Simulation summary

| Compound | Space group | System | Method | Remark | Result |
|---|---|---|---|---|---|
| PbSiO4 | I-4 | - | DFT-PBEsol | doubtful | hole mass (harmonic mean over directions) 4.557 m_e |
| Ti3AlN | Pm-3m | uniaxial strain ∥ [110]: -3% | DFT-PBE | without LO-TO splitting | highest zone-center phonon frequency 666 cm-1 |
| SnSi11 | Cm | at p = 6 GPa | DFT-r2SCAN | doubtful: the gap is so narrow that the bands may be crossed or inverted | computed smallest direct gap 0.149 eV |
| SnGe2 | I4/mmm | - | DFT-PBEsol | - | volume 20.8 Å³/atom |
| Cd4Hg2SeS5 | P3m1 | - | DFT-PBE | - | volume 27.2 Å³/atom |
| TiHf2NbO8 | P2 | +0.75% uniaxial strain along [010] | DFT-r2SCAN | - | largest spin moment on one atom 0.521 μB |
| As4P3I3 | - | sheet, +4% biaxial strain in its plane | HSE06@PBE | doubtful | electron affinity 5.24 eV |
| ordered Ge2PBr0.5Cl0.5 | - | two-dimensional crystal, uniaxial strain ε_yy = +6%, y in-plane and ⊥ shortest lattice vector | DFT-r2SCAN | doubtful | ionization energy 5.58 eV |
| SnS (tin monosulfide) | - | two-dimensional crystal | DFT-PBEsol | - | electron affinity 3.17 eV |
| YGa2N3 | Immm | - | rev-vdW-DF2 | - | formation energy -0.68 eV/atom |
| ordered Hf0.5Zr0.5Sn0.5Si0.5O4 | Pmmm | - | DFT-PBEsol | - | hole mass (harmonic mean over directions) 2.274 m_e |
| Au2HgGeS4 | I-42m | - | MACE-MPA-0 (machine-learned potential) | without LO-TO splitting | highest zone-center phonon frequency 294 cm-1 |